Calculations on Si–Si backbond rupture by HF in an aqueous medium at a Si(100) site modeled as SiH₂-Si on an edge of a Si10 cage with H termination (3 extra explicit H2O, [etchant] = 1 M, associative pathway) with LC-ωPBE-D3(BJ)/SMD//B3LYP-D4 (remark: this method missed its lab check; rough, as its top isn't a saddle) yield a free energy of activation ΔG_act (25 °C, max. rise from reactants or any prior minimum) of 108.0 kJ/mol and a log10 of the per-bond transition state theory rate in s⁻¹ at 25 °C in 1 M etchant of -6.1. With ωB97M-V/C-PCM//B3LYP-D4, we obtain for the aqueous cleavage of the Ti-N bond of Ti(OH)3-NHTi(OH)3 (a cluster model of the oxidised surface of a nitride of Ti) by acetic acid (1 M etchant, 3 more waters treated explicitly, bond from the metal to the incoming group forms first) (remark: this method missed its lab check; the metal has fewer neighbors than in many solids, so may react far more easily than its film; the metal may hold too few waters; ωB97M-V's barriers on metals are below measured ones; forms with a further bridge, which can be much lower, were left out) a free energy of activation ΔG_act (25 °C, max. rise from reactants or any prior minimum) of 27.4 kJ/mol and a log10 of the per-bond transition state theory rate in s⁻¹ at 25 °C in 1 M etchant of 8.0.